Computed values

DFT-r2SCAN gives polar orthorhombic (Pca21) HfO2 with Zr on 25% of the cation sites, with the dopants filling adjacent cation planes in turn, normal to the polar phase's b axis (stress-free, Hf24Zr8O64 cell, single domain, axis 1 the long one and 3 along the polarization as counted from fluorite) (remark: not checked against measurements) a piezoelectric stress coefficient e33 of -1.33 C/m2, a piezoelectric stress coefficient e31 of -1.85 C/m2, a piezoelectric stress coefficient e32 of -1.55 C/m2, a piezoelectric stress coefficient e15 of -0.29 C/m2 and a piezoelectric stress coefficient e24 of 0.65 C/m2.